Formula  Symmetry  System  Method  Remark  Result
triclinic BiPbAsSe₅  P1̄, triclinic  -  r2SCAN meta-GGA  -  B0 15 GPa
orthorhombic Ba₄SrPbN₂Bi₂  Cmmm, orthorhombic  -  r2SCAN meta-GGA  doubtful: two programs disagree under PBEsol  length of lattice vector a 10.51 Å; lattice parameter b 11.08 Å; lattice constant c 5.487 Å; average distance from the Pb site to its 2 nearest neighbors 2.706 Å
Ta2MoO8  Cmm2  at 15 GPa  HSE06@PBE  -  computed smallest direct gap 3.414 eV
trigonal ordered WSe₁.₂₅Te₀.₇₅  P3m1, trigonal  -  HSE06 hybrid DFT  -  computed bandgap 0.35 eV
YZnAl4  F-43m  -  AM05  -  density of states within about 0.2 eV of the Fermi energy 0.696 states/eV per atom
monoclinic ordered In₀.₁₂₅Ga₀.₆₂₅Al₀.₂₅As  C2, monoclinic  -  HSE06 hybrid DFT  -  computed smallest direct gap 1.408 eV; directionally averaged hole effective mass (harmonic mean) 0.163 m0
PCl2  P-1  -  GW (G0W0@PBE)  -  computed bandgap 4.51 eV
L12 AgPt₃  Pm3̄m, cubic  -  DFT-LDA  doubtful  density of states within about 0.2 eV of the Fermi energy 0.951 states/eV per atom